Computed values

Within r²SCAN, Ti3Ba4O10 (I4/mmm) is found to have a heat of formation of -3.4 eV atom⁻¹.

Ni7O8 (Fm-3m) was studied in r²SCAN+U, where its bulk modulus K equals 191 GPa.